First-principles data

Within r2SCAN + spin-orbit coupling, Co1 Cr1 Ir1 W1 (space group #47) is found to have an orbital moment μ_L of Co for b-axis magnetisation of 0.058 μ_B and an orbital moment μ_L of Ir for b-axis magnetisation of 0.010 μ_B.
Within r2SCAN + spin-orbit coupling, Bi2 Fe1 O6 Y1 (space group #146) is found to have an orbital contribution to the Fe magnetic moment with spins oriented along [−0.18 −0.21 1] of 0.015 μ_B and an orbital contribution to the Fe magnetic moment with spins oriented along [−0.17 1 0.02] of 0.016 μ_B.
SrMnAgP (space group P4/nmm) was studied in r2SCAN + spin-orbit coupling, where its m_L(Mn) with spins along the c direction equals 0.011 μ_B and its orbital moment per Mn atom (M ∥ a) equals 0.014 μ_B.
Within r2SCAN + spin-orbit coupling, Cs2 Mn1 O4 Si1 (space group #36) is found to have an orbital moment μ_L of Mn for b-axis magnetisation of 0.002 μ_B and a m_L(Mn) with spins along the c direction of 0.001 μ_B.
Br2 Gd2 Ge1 (space group #164) was studied in r2SCAN + spin-orbit coupling, where its orbital contribution to the Gd magnetic moment with spins oriented along [0.13 0.25 1] equals 0.010 μ_B.
Within r2SCAN + spin-orbit coupling, Fe1 Ga2 Mn1 Rh4 (space group #123) is found to have a m_L(Mn) with spins along the c direction of 0.020 μ_B, a m_L(Fe) with spins along the c direction of 0.057 μ_B, a m_L(Rh) with spins along the c direction of 0.019 μ_B, an orbital moment per Mn atom (M ∥ a) of 0.021 μ_B, an orbital moment per Fe atom (M ∥ a) of 0.059 μ_B and an orbital moment per Rh atom (M ∥ a) of 0.019 μ_B.
Within r2SCAN + spin-orbit coupling, Pd1 Pt5 Rh4 (space group #123) is found to have a m_L(Pd) with spins along the c direction of 0.029 μ_B and an orbital moment per Pd atom (M ∥ a) of 0.001 μ_B.
Within r2SCAN + spin-orbit coupling, Co3 Ni1 Sc2 (space group #194) is found to have a m_L(Sc) with spins along the c direction of -0.007 μ_B and an orbital moment per Sc atom (M ∥ a) of -0.013 μ_B.
Within r2SCAN + spin-orbit coupling, Cs2MnSnTe4 (space group Fddd) is found to have an orbital contribution to the Mn magnetic moment with spins oriented along [−0.02 0.07 1] of 0.032 μ_B, an orbital contribution to the Te magnetic moment with spins oriented along [−0.02 0.07 1] of -0.003 μ_B, an orbital contribution to the Mn magnetic moment with spins oriented along [−0.08 1 −0.02] of 0.032 μ_B and an orbital contribution to the Te magnetic moment with spins oriented along [−0.08 1 −0.02] of -0.003 μ_B.
Within r2SCAN + spin-orbit coupling, Fe2 Pd2 Pt5 (space group #12) is found to have an orbital contribution to the Fe magnetic moment with spins oriented along [1 0 −0.23] of 0.068 μ_B, an orbital contribution to the Pd magnetic moment with spins oriented along [1 0 −0.23] of 0.012 μ_B, a μ_orb of Fe (spins ∥ [304]) of 0.047 μ_B and a μ_orb of Pd (spins ∥ [304]) of 0.002 μ_B.
Within r2SCAN + spin-orbit coupling, Co2 Ni5 Pt2 (space group #12) is found to have a μ_orb of Co (spins ∥ [201]) of 0.069 μ_B, a μ_orb of Pt (spins ∥ [201]) of 0.083 μ_B and an orbital moment μ_L of Pt for b-axis magnetisation of 0.094 μ_B.
Within r2SCAN + spin-orbit coupling, Co3 Fe1 Zr4 (space group #139) is found to have a m_L(Zr) with spins along the c direction of -0.014 μ_B, an orbital moment per Zr atom (M ∥ a) of -0.015 μ_B and an orbital moment per Fe atom (M ∥ a) of 0.025 μ_B.
Within r2SCAN + spin-orbit coupling, FeNi7Pd2 (space group P2/m) is found to have an orbital contribution to the Fe magnetic moment with spins oriented along [−0.39 0 1] of 0.057 μ_B, an orbital contribution to the Pd magnetic moment with spins oriented along [−0.39 0 1] of 0.028 μ_B, an orbital contribution to the Fe magnetic moment with spins oriented along [1 0 0.40] of 0.050 μ_B and an orbital contribution to the Pd magnetic moment with spins oriented along [1 0 0.40] of 0.024 μ_B.
Within r2SCAN + spin-orbit coupling, B4 Fe1 (space group #194) is found to have a m_L(Fe) with spins along the c direction of 0.011 μ_B and an orbital moment per Fe atom (M ∥ a) of 0.012 μ_B.
Fe6 P4 Sc1 (space group #187) was studied in r2SCAN + spin-orbit coupling, where its μ_orb of Sc (spins ∥ [120]) equals -0.002 μ_B and its orbital moment per Sc atom (M ∥ a) equals 0.001 μ_B.
Within r2SCAN + spin-orbit coupling, Cr1 Ge1 K1 S3 (space group #11) is found to have an orbital contribution to the Cr magnetic moment with spins oriented along [1 0 0.99] of -0.017 μ_B and an orbital moment μ_L of Cr for b-axis magnetisation of -0.017 μ_B.
Within r2SCAN + spin-orbit coupling, Fe2(C2O4)(HPO4)2·2H2O (space group #2) is found to have an orbital contribution to the Fe magnetic moment with spins oriented along [1 0.59 −0.32] of 0.015 μ_B and an orbital contribution to the Fe magnetic moment with spins oriented along [1 −0.32 0.44] of 0.014 μ_B.
FeSn2 (space group Fddd) was studied in r2SCAN + spin-orbit coupling, where its m_L(Fe) with spins along the c direction equals 0.089 μ_B and its orbital moment per Fe atom (M ∥ a) equals 0.080 μ_B.
K2MnF5 (space group C2/c) was studied in r2SCAN + spin-orbit coupling, where its orbital moment μ_L of Mn for b-axis magnetisation equals -0.004 μ_B.
Fe1 Ni1 (space group #12) was studied in r2SCAN + spin-orbit coupling, where its orbital moment μ_L of Fe for b-axis magnetisation equals 0.053 μ_B, its orbital contribution to the Fe magnetic moment with spins oriented along [1 0 0.36] equals 0.055 μ_B and its orbital contribution to the Ni magnetic moment with spins oriented along [1 0 0.36] equals 0.048 μ_B.
Within r2SCAN + spin-orbit coupling, Mg2ZrFe9 (space group R-3m) is found to have a m_L(Zr) with spins along the c direction of -0.024 μ_B and an orbital moment per Zr atom (M ∥ a) of -0.017 μ_B.
Within r2SCAN + spin-orbit coupling, Ti3NbCo (space group C2/m) is found to have an orbital contribution to the Co magnetic moment with spins oriented along [1 0 0.42] of 0.044 μ_B.
Within r2SCAN + spin-orbit coupling, Ca1 Fe1 La2 Mg1 (space group #123) is found to have a m_L(Fe) with spins along the c direction of 0.030 μ_B and an orbital moment per Fe atom (M ∥ a) of 0.045 μ_B.
Na4Mn2O5 (space group Fddd) was studied in r2SCAN + spin-orbit coupling, where its m_L(Mn) with spins along the c direction equals -0.001 μ_B.